## Fe5Pt4Ni(110) in Pmmm, No. 47, 8.6 Å film
DFT (PBEsol) results
average nearest-neighbor distance: 2.540 Å
height difference between the highest and lowest nuclei in the film: 6.537 Å
shortest interatomic contact: 2.410 Å

## Ti4PdS8 in F-43m, No. 216
r2SCAN meta-GGA results
calculated highest occupied to lowest unoccupied eigenvalue gap: 0.000 eV

## CaFe3O4 in Pm-3m, No. 221
DFT (PBEsol) results
remark: doubtful: the cell and its end members may not have kept one structure
mixing enthalpy with respect to Fm-3m CaO and Fm-3m FeO: 101.0 meV per atom

## SnTe5(100) in P2/m, No. 10, 5.5 Å film
DFT (PBEsol) results
surface formation energy: 0.29 J/m²